Computed values

r²SCAN+rVV10 run on bare Rh(111), surface Rh atom (bonded to 9 Rh, and to Al of the adsorbate; level with the adsorbate-free surface's top heavy atom) beside the adsorbed product of the step AlMe3 → AlMe2* + Me*, coverage 1.01 per nm² (remark: the product may have lower forms) finished: minimum bond distance r_min(Rh–Rh) = 2.63 angstrom, largest bonded Rh–Rh distance = 2.80 angstrom, substrate–adsorbate bond distance d(Rh–Al) = 2.40 angstrom